BaSb2B2O7 [R32], K on Ba's site; DD-RSH-CAM (remark: further charges may be stable); acceptor ionization energy (0/−1) 0.61 eV; trap depth E$_c$ − E$_t$ (0/−1) 3.92 eV
AsBaLi [P$\bar{6}$m2], Fe incorporated on the Li sublattice (Fe$_{\mathrm{Li}}$); r2SCAN+rVV10 with HSE06 band edges; number of unpaired electrons in the +1 charge state 4; number of unpaired electrons in the 0 charge state 3
LiCa$_2$C$_3$H [P4/mbm], (110) slab, top layer a half-occupied layer of Li$_2$H$_2$, then Ca, from the bulk band edges; DFT (r2SCAN); E$_{vac}$ − E$_{CBM}$ 0.30 eV
Hf2RuPdBi2 [I-42d]; r2SCAN with HSE06 band edges; p-type pinning energy E$_{pin}$(p) − E$_{VBM}$ 0.44 eV; depth of the n-type pinning level below E$_C$ -0.26 eV
SV$_3$ [I$\bar{4}$2m], (100) slab, top layer V, then 2 V; DFT (r2SCAN); vacuum work function 3.50 eV
Mg$_{0.25}$Mn$_{0.75}$Se [F$\bar{4}$3m], random alloy; r2SCAN+rVV10; formation enthalpy -1.03 eV atom⁻¹
211 MAX phase AlCTi$_2$; DFT (r2SCAN); formation enthalpy -0.79 eV atom⁻¹
kesterite Cu$_2$GeS$_4$Zn, antisite Ge on the Zn sublattice (Ge$_{\mathrm{Zn}}$); r2SCAN with HSE06 band edges (remark: further charges may be stable); full width at half maximum of the emission band at 300 K for electron capture at charge +1 0.32 eV
Y2Rh2CuSi3 [Amm2], (001) surface, ending in Si over 2 Rh, Si, Y and Cu; DFT (r2SCAN); vacuum work function 4.78 eV
α-SnO [P4/nmm], (103) surface, ending in Sn over O; r2SCAN+rVV10; tensile surface stress τ averaged over in-plane directions 0.2 N/m
cubic inverse perovskite Ca$_3$OSi, (210) slab, top layer a half-occupied layer of CaSi, then Ca$_2$O; DFT (r2SCAN); E$_{surf}$ 1.11 J m⁻²
CuAl0.643B0.357Se2 [I-42d], random alloy; DFT (r2SCAN); formation enthalpy -0.53 eV atom⁻¹
DyP$_5$ [P2$_1$/m], (010) slab, top layer DyP, then P, from the bulk band edges; hybrid DFT (HSE06) (remark: 4f levels left out); E$_{vac}$ − E$_{CBM}$ 4.00 eV
As$_4$In$_2$MgSn [I$\bar{4}$2m], Li incorporated on the Mg sublattice (Li$_{\mathrm{Mg}}$), in the growth limit that most favours this defect; r2SCAN+rVV10 with HSE06 band edges; charge-state 0 formation energy (E$_F$ at the VB maximum) 1.04 eV; charge-state -1 formation energy (E$_F$ at the VB maximum) 1.07 eV
MAB phase AlB$_2$Mn$_2$, Al and Mn on each other's sites, charge: 0; DFT (r2SCAN); formation energy of a close antisite pair 1.81 eV
In$_4$Pd$_2$Sc [P4/mmm], (001) slab, top layer a half-occupied layer of Pd, then 2 In; DFT (r2SCAN); E$_{surf}$ 1.06 J m⁻²